The band of the Si-Cl stretch of Cl bonded to Si (one mode per cell) at the reacting site before the step Cl* + H* → HCl(g) (with both atoms from the first of two neighbouring top atoms that aren't dimerised (SiH-Cl and SiH-H); each site atom also has an outer H) on otherwise H-covered Si(001)-2×1 (2.4 nm² cell) was studied in DFT-PBEsol (remark: not checked against measurements), where its IR band intensity per simulation cell (electric field along the surface normal) equals 22 km/mol.